- (101) surface of α-cristobalite SiO2 with 4.9 Q³ silanols per nm², reaction Sn-O-H* + ZrCl4 → Sn-O-ZrCl3* + HCl (next cycle's ligand exchange; following O-H* + SnCl4 → O-SnCl3* + HCl and then O-SnCl3* + H2O → O-SnCl2(OH)* + HCl and then O-SnCl2(OH)* + H2O → O-SnCl(OH)2* + HCl and then O-SnCl(OH)2* + H2O → O-Sn(OH)3* + HCl; the grafted Sn is bonded to one O and one OH of the surface), cell area 1.63 nm²: transition-state theory on HSE06-D3(BJ)//r2SCAN+rVV10 with a ωB97M-V cluster correction (remark: r2SCAN+rVV10 missed its lab check on barriers; a lower path may exist; the products lie above the transition state; the starting surface has a lower form) lg(k/s⁻¹) for passage over the barrier from the adsorbed state at 100 °C 0.9, lg(k/s⁻¹) for passage over the barrier from the adsorbed state at 200 °C 3.5, lg(k/s⁻¹) for passage over the barrier from the adsorbed state at 300 °C 5.3, lg(k/s⁻¹) for passage over the barrier from the adsorbed state at 400 °C 6.5